DFT results

formula  case  method  remark  ¹⁷O quadrupole coupling constant (C_Q) [MHz]  ηQ
low-density amorphous InGaZnO₄ (5.24 g/cm³)  O atom (neighbours Ga at 1.82 Å (which has 4 O), In at 2.16 Å (5 O), In at 2.19 Å (6 O); 3.47 Å from the defect) at an O vacancy holding one H (charge +1; as H on metal; the missing O was bonded to 1 In, 1 Ga and 1 Zn; nearest metals In at 2.1 Å, Zn at 2.4 Å, Ga at 3.3 Å, In at 3.5 Å and Zn at 3.7 Å)  r2SCAN  such values missed their lab check; a learned potential made the glass; includes a lasting rearrangement of the glass; the sign means little, as η is near 1  -4.32  0.99